First-principles data

4H-SiC in No. 186, pair made of a Mg substitutional on Si and a P substitutional on Si, 4H host, +1 charge state, spin-1 center on two quasi-cubic Si sites, symmetry close to C1; PBEsol on HSE06 geometries; total spin population on the C atoms 1.77 electrons; total spin population on the Mg atoms 0.08 electrons; total spin population on the P atoms 0.00 electrons; total spin population on the Si atoms 0.14 electrons